According to r2SCAN molecular dynamics, the recoil ejection of Mg from the surface of initially bare MgO(100), then modified (O replaced by 2 F: 5.7 per nm²) (kick along the outward normal to the Mg atom, which has 1 Mg-O and 4 Mg-F bonds to the surface and lies 0.16 Å below the highest atom, 1.41 nm² cell at 0 K, one trajectory after a recoil of 13.44 eV) has a height of the Mg atom above its initial position at 5.29 fs of 0.54 Å, a height of the Mg atom above its initial position at 10.91 fs of 1.07 Å, a height of the Mg atom above its initial position at 16.14 fs of 1.52 Å, a height of the Mg atom above its initial position at 23.41 fs of 2.05 Å, a height of the Mg atom above its initial position at 32.16 fs of 2.58 Å and a height of the Mg atom above its initial position at 40.87 fs of 3.02 Å.